First-principles data

According to harmonic transition-state theory on RPBE//rev-vdW-DF2, TaF5* ⟶ TaF4* + F* on a 15.7 nm⁻² F-precovered, Si-terminated TaSi2(10-12) surface (simulation cell of 1.53 nm² in the surface plane) (remark: the layer has a lower arrangement that the search missed; the surface itself rearranges; counts from the reactant's rearranged layer; the search may have missed a lower arrangement of the layer; may include a further rebuilding of the surface; any barrier to entering the layer is left out; may be too fast, as any rise to the separated fragments isn't counted) has a log10 of the reactive sticking probability at 300 °C, assuming no blocking by the layer of -14.2.
At the RPBE on r²SCAN geometries level, substitutional Pd on the Zr site in amorphous ZrB2 (average over sites) (remark: not checked against measurements; a learned potential made the glass; some hops differ from the host atom's; sites were chosen for an easy hop of the host's atom) shows a solute–vacancy binding energy for an adjacent Zr vacancy (positive = attraction) of 0.26 eV.